DFT results

When R3c LiNbO₃(11-20) on top of Fm-3m Ni(100) is calculated with r2SCAN+rVV10 (remark: this method missed its lab check), the bulk-crystal DC dielectric constant of the film material in the thickness direction is 39.0 and the bulk high-frequency dielectric constant of the film material along the film normal is 5.04.

When R-3c Al₂O₃(0001) on top of Pm-3m RuAl(111) is calculated with r2SCAN+rVV10 (remark: this method missed its lab check), the bulk-crystal DC dielectric constant of the film material in the thickness direction is 11.2 and the bulk high-frequency dielectric constant of the film material along the film normal is 3.08.

We ran r2SCAN+rVV10 on Fm-3m BaF₂(111) on top of Fm-3m TaN(100) (remark: this method missed its lab check) and found that its bulk-crystal DC dielectric constant of the film material in the thickness direction is 7.33 and its bulk high-frequency dielectric constant of the film material along the film normal is 2.30.

We ran r2SCAN+rVV10 on Fm-3m ZrO2(110), distorted by relaxation, on Pm-3m FeCo(110) (remark: this method missed its lab check) and found that its bulk-crystal DC dielectric constant of the film material in the thickness direction is 37.8 and its bulk high-frequency dielectric constant of the film material along the film normal is 5.33.

We ran r2SCAN+rVV10 on I-42d SiO₂(100) on top of 1L-WSe₂ (remark: this method missed its lab check) and found that its bulk-crystal DC dielectric constant of the film material in the thickness direction is 3.75 and its bulk high-frequency dielectric constant of the film material along the film normal is 2.20.

We ran r2SCAN+rVV10 on P2₁ HfZrO₄(10-2) on top of P-6m2 WC(11-20) (remark: this method missed its lab check) and found that its bulk-crystal DC dielectric constant of the film material in the thickness direction is 20.7 and its bulk high-frequency dielectric constant of the film material along the film normal is 4.86.

When Pnma YScO₃(100) on top of P4₂/mnm RuO₂(100) is calculated with r2SCAN+rVV10 (remark: this method missed its lab check), the bulk-crystal DC dielectric constant of the film material in the thickness direction is 20.6 and the bulk high-frequency dielectric constant of the film material along the film normal is 4.44.

We ran r2SCAN+rVV10 on Fm-3m SrF2(110) on Fm-3m Ag(110) (remark: this method missed its lab check) and found that its bulk-crystal DC dielectric constant of the film material in the thickness direction is 6.49 and its bulk high-frequency dielectric constant of the film material along the film normal is 2.18.